Calculated properties

According to HSE12, Mn4Fe2Si3Ge3 (Imm2, orthorhombic) (remark: doubtful: it includes the strain energy of another functional's geometry) has a ΔE_mix vs. Cmmm Mn2FeGe3 and Cmmm Mn2FeSi3 of 31.83 meV per atom.